DFT results

Crystal & System & Method & Remark & Initial-state contribution to the O 1s binding energy shift from the average over O atoms in the defect-free film [eV] & Initial-state ΔBE(O 1s) vs. the same atom without the defect [eV] \\
\hline
amorphous InGaZnO4 of low density (5.53 g/cm³) & O atom (bonded to 1 In, 1 Ga and 1 Zn; 2.65 Å from the defect) at interstitial H (charge -1; as a hydroxyl; nearest metals In at 2.5 Å, In at 2.7 Å, Ga at 2.9 Å, In at 3.0 Å and Ga at 3.0 Å) & r2SCAN & not checked against measurements; a learned potential made the glass; it may ionize in a larger cell; metals trap two of the electrons, and in HSE06 such forms are almost never as stable as charge +1; without the cell's charged background, about 0.2 eV higher per unit of positive charge; with the core hole its sign may differ & -0.19 & -0.16 \\